clean Co(0001), ordered monolayer of the phosphonic acid C6H7O3P (R-PO(OH)2 → RPO3* + H2, R = phenyl), 2-molecule cell, 3.81 molecules/nm² by rev-vdW-DF2 (remark: not checked against measurements; uncertain by about 0.2 μB) → spin moment change Δm_s of the FM slab on coating 0.2 μB per molecule